Computed values

Fr₂OsO₂F₄ in C2/m by r²SCAN → Bader partial charge averaged over Fr sites 0.95 e, Bader partial charge averaged over Os sites 2.68 e, Bader partial charge averaged over O sites -0.87 e, Bader partial charge averaged over F sites -0.71 e
BaAu₆In₄ in P-6 by r²SCAN → barium 5d density of states at the Fermi energy per eV per barium atom 0.68, gold 5d density of states at the Fermi energy per eV per gold atom 0.11, indium 5s density of states at the Fermi energy per eV per indium atom 0.13, indium 5p density of states at the Fermi energy per eV per indium atom 0.54
Ba₂MgIn₃ in Cm by r²SCAN (remark: metallic, and in good metals electrons carry most of the heat) → carrier thermal conductivity at room temperature according to the Wiedemann–Franz law 11 W/mK, Pugh's ductility index (B/G) 1.49, longitudinal sound velocity vL 3.33 km s⁻¹, S-wave velocity VS 1.99 km s⁻¹, mean sound speed 2.20 km s⁻¹, ΘD 204 K, theoretical minimum κL 0.39 W/mK
PdRuCl₆ in C2/m by r²SCAN+rVV10 → magnetization M 0.0 Bohr magnetons per atom
TlSrSeI in R3m by r²SCAN+rVV10 shifted to the HSE06 gap → refractive index at 589 nm (E ⊥ c) 2.41, c-axis refractive index at 589 nm 2.46
ordered Rb₁.₅Na₀.₅S in Ibam by r²SCAN+rVV10 → electron effective mass along a 0.31 m_0, b-axis electron effective mass 0.34 m_0, c-axis electron effective mass 0.36 m_0
V₅Mn₄Rh in P4/mmm by r²SCAN → ε′(633 nm) 0.87, imaginary part of the dielectric function at 633 nm 20
HgGa₄Sb₄Se in R3m by HSE06 → calculated band gap Eg 0.6 eV